First-principles data

ωB97M-V//PBE0-D3(BJ) predicts that the gas-phase reaction W(OiPr)5 → WH(OiPr)4 + Me2CO (remark: not checked against measurements; the saddle lies below the separated products) has a single-step enthalpy barrier at 298 K of 150.5 kJ/mol, a ΔG‡ (298 K, 1 bar), one step of 154 kJ/mol, a ΔG‡ (500 K, 1 bar), one step of 154 kJ/mol and a ΔG‡ (700 K, 1 bar), one step of 155 kJ/mol.